Calculated properties

hybrid DFT (HSE06) run on Zn₃Mg₅O₈ (R3̄m), Al-on-Mg substitution (AlMg) (site 1 of 3), x_Al = 20% finished: calculated largest gap near E_F = 2.801 eV, calculated electronic gap between occupied and empty levels = 0.000 eV